Calculated properties

compound	space group	method	remark	excess enthalpy over a mechanical mixture of R3m ZrSHBr and R3m ZrOHBr [meV atom⁻¹]
monoclinic Zr₂SOH₂Br₂	Pm	RPA@r2SCAN	-	12.06
rhombohedral Zr₄S₃OH₄Br₄	R3m	revTPSS	doubtful: it includes the strain energy of another functional's geometry	1.504